{"compound": "(0001) face of ruthenium with 25% of its hcp hollows filled by oxygen in a 2×2 superstructure", "system": "surface Ru atom (bonded to H, O and 9 Ru; 1.1 Å below the adsorbate-free surface's top heavy atom; one of 2 alike) beside the adsorbed product of the step N2H4 → NHNH2* + H* (N2H4 dissociates at a bond to H), coverage 0.99 × 10¹⁴ cm⁻²", "method": "PBEsol ΔSCF on r2SCAN+rVV10 geometries", "remark": "the product may have lower forms", "binding energy E_b of the ruthenium 3d5/2 level with respect to the Fermi energy after calibration to one experimental line [eV]": 280.05, "Ru 3d5/2 relative binding energy (substrate line set to zero) [eV]": 0.06}